First-principles data

Within GGA-PBE, the (010) surface of Ge5SSeTe3 (Cm) (6.2 Å film) is found to have a surface energy of 0.30 J m-2. Within r²SCAN, the (100) surface of SnSb (I-4m2) (14.9 Å film) (remark: doubtful: it includes the strain energy of another functional's geometry) is found to have a surface energy of 0.33 J m-2. Within AM05, the (112̄0) surface of ferroelectric lithium niobate (7.7 Å thin film) (remark: doubtful: it includes the strain energy of another functional's geometry) is found to have a surface energy of 1.17 J m-2. Within RPBE+D3, the (112̄0) surface of Zn₃SeTe₂ (P3m1, No. 156) (6.4 Å thin film) (remark: doubtful: it includes the strain energy of another functional's geometry) is found to have a surface energy of 0.38 J m-2. The (11-20) surface of MgCdS2 (P3m1) (6.0 Å film) was studied in LDA, where its surface energy equals 0.62 J m-2. The (010) surface of Hf₄ZrN₅ (Immm, No. 71) (4.5 Å thin film) was studied in GGA-PBE, where its surface energy equals 1.46 J m-2. Within PET-OMat-S (machine-learned potential), the (010) surface of BaAg₂TiS₄ (I222, No. 23) (7.0 Å thin film) is found to have a surface energy of 0.16 J m-2. Within GGA-PBEsol, the (010) surface of VMnB₂ (Amm2, No. 38) (6.0 Å thin film) is found to have a surface energy of 4.20 J m-2. Within PET-OMat-S (machine-learned potential), the (100) surface of Ta2Nb3N5 (C2) (15.5 Å film) is found to have a surface energy of 2.71 J m-2. Within PET-OMat-S (machine-learned potential), the (112̄0) surface of Cd₂SeTe (P3m1, No. 156) (6.8 Å thin film) is found to have a surface energy of 0.19 J m-2. Within LDA, the (100) surface of In3PAsSb (Imm2) (6.5 Å film) is found to have a surface energy of 0.66 J m-2. Within r²SCAN, the (100) surface of CdZn₂S₂Se (I4̄m2, No. 119) (9.9 Å thin film) is found to have a surface energy of 0.47 J m-2. Within GGA-PBEsol, the (100) surface of LaZnSbO (P4/nmm) (6.3 Å film) is found to have a surface energy of 0.79 J m-2. Within GGA-PBEsol, the (11-20) surface of Co2NiSi6 (P-3m1) (3.8 Å film) is found to have a surface energy of 1.79 J m-2. Within GGA-PBE, the (001) surface of titanium dioxide (Pnma, No. 62) (18.1 Å thin film) is found to have a surface energy of 0.73 J m-2. In the lab, TiO2 (rutile, P42/mnm) shows a mean surface energy of 2.2 J/m² (surface enthalpy). Within GGA-PBE, the (112̄0) surface of Al₃PAs₂ (P3m1, No. 156) (6.0 Å thin film) is found to have a surface energy of 0.80 J m-2. The (101̄0) surface of Li₃Al₂GaO₆ (P31m, No. 157) (9.3 Å thin film) was studied in r²SCAN (remark: doubtful: it includes the strain energy of another functional's geometry), where its surface energy equals 1.18 J m-2. The (110) surface of Nb₂WMo₂ (C2/m, No. 12) (8.5 Å thin film) was studied in revPBE (remark: doubtful: it includes the strain energy of another functional's geometry), where its surface energy equals 2.67 J m-2. The (0001) surface of InCu₃O₂ (R3̄m, No. 166) (13.0 Å thin film) was studied in PBE+D3 (remark: doubtful: it includes the strain energy of another functional's geometry), where its surface energy equals 0.42 J m-2. Within MACE-MPA-0 (machine-learned potential), the (110) surface of half-Heusler HfNiSn (F-43m) (10.8 Å film) is found to have a surface energy of 1.64 J m-2. Within PET-OMAD-S (machine-learned potential), the (110) surface of zinc-blende GaP (F-43m) (11.7 Å film) is found to have a surface energy of 0.88 J m-2. When the (110) surface of GaP (F-43m) is measured, the surface energy is 0.94 J/m² ((110) face, fracture energy, fracture experiments). Within revPBE, the (100) surface of Cu₂NCl (C2, No. 5) (9.5 Å thin film) (remark: doubtful: it includes the strain energy of another functional's geometry) is found to have a surface energy of 0.47 J m-2. The (0001) surface of corundum vanadium sesquioxide (9.5 Å thin film) was studied in GGA-PBE (remark: doubtful: it includes the strain energy of another functional's geometry), where its surface energy equals 1.69 J m-2. Within PET-OMat-S (machine-learned potential), the (112̄0) surface of LiFeN (P6₃mc, No. 186) (4.4 Å thin film) is found to have a surface energy of 1.32 J m-2. Within GGA-PBE, the (11-20) surface of TaCo2Cu (P3m1) (8.0 Å film) (remark: doubtful: it includes the strain energy of another functional's geometry) is found to have a surface energy of 1.91 J m-2. The (10-10) surface of Fe2Si (P-3m1) (6.7 Å film) was studied in MACE-MPA-0 (machine-learned potential), where its surface energy equals 2.30 J m-2. The (010) surface of Ga2AsP (Cm) (5.9 Å film) was studied in PET-OMAD-S (machine-learned potential), where its surface energy equals 0.71 J m-2. Within PET-OMAD-S (machine-learned potential), the (100) surface of KCu3S2 (C2/m) (19.8 Å film) is found to have a surface energy of 0.46 J m-2. Within GGA-PBEsol, the (100) surface of HfO2 (Pca21) (5.2 Å film) is found to have a surface energy of 1.47 J m-2. Within SevenNet-l3i5 (machine-learned potential), the (112̄0) surface of norsethite BaMgC₂O₆ (R3̄m, No. 166) (10.1 Å thin film) is found to have a surface energy of 0.71 J m-2. Within GGA-PBEsol, the (100) surface of WMo₅ (P2/m, No. 10) (10.9 Å thin film) is found to have a surface energy of 3.33 J m-2. The (110) surface of SrZn₂Ag (P4/mmm, No. 123) (4.9 Å thin film) was studied in GGA-PBEsol, where its surface energy equals 0.49 J m-2.